We ran DD-PBE0 on HSE06 geometries on the (W_{Hf}–Mg_{Hf}) defect complex in ordered Hf₀.₅Zr₀.₅O₂ in Pc, no. 7 (polar orthorhombic phase, Hf and Zr in alternate (001) planes, charge +1, spin 1/2, about C1 symmetry, nucleus: O with 2 Hf at 2.02 to 2.20 Å and 1 Zr at 2.16 Å, 2.64 Å from the atom with the most spin) and found that its ¹⁷O isotropic hyperfine coupling constant is -9.72 MHz, its ¹⁷O anisotropic HFCC A_aniso (A∥ = A_iso + 2A_aniso) is -10.4 MHz, its ¹⁷O quadrupole coupling constant is 1.75 MHz and its net spin within the atom's Voronoi cell is 0.059 electrons. We ran DD-PBE0 on HSE06 geometries on Coᵢ in alpha-aluminum oxide (charge +2, spin 3/2, about Ci symmetry, nucleus: O with 4 Al at 1.90 to 2.08 Å and 1 Co at 1.99 Å, 1.99 Å from the atom with the most spin, mean of 4 alike) and found that its ¹⁷O isotropic hyperfine coupling constant is -14.6 MHz, its ¹⁷O anisotropic HFCC A_aniso (A∥ = A_iso + 2A_aniso) is -3.81 MHz, its ¹⁷O quadrupole coupling constant is 1.94 MHz and its net spin within the atom's Voronoi cell is 0.058 electrons. When Lu_{Hf} in monoclinic hafnia (charge 0, spin 1/2, about C1 symmetry, nucleus: O with 3 Hf at 2.04 to 2.20 Å, 2.69 Å from the atom with the most spin) is calculated with DD-PBE0 on HSE06 geometries (remark: a lower, rearranged state exists), the ¹⁷O isotropic hyperfine coupling constant is -11.2 MHz, the ¹⁷O anisotropic HFCC A_aniso (A∥ = A_iso + 2A_aniso) is -11.5 MHz, the ¹⁷O quadrupole coupling constant is -1.75 MHz and the net spin within the atom's Voronoi cell is 0.066 electrons. When the (Vac_{Sn}–Sb_{Sn}) defect complex in cassiterite (stannic oxide) (charge -2, spin 1/2, about C1 symmetry, nucleus: O with 3 Sn at 2.07 to 2.09 Å, 2.62 Å from the atom with the most spin) is calculated with PBEsol on HSE06 geometries (remark: not fully relaxed), the ¹⁷O isotropic hyperfine coupling constant is -8.54 MHz, the ¹⁷O anisotropic HFCC A_aniso (A∥ = A_iso + 2A_aniso) is -18.3 MHz, the ¹⁷O quadrupole coupling constant is 4.85 MHz and the net spin within the atom's Voronoi cell is 0.112 electrons.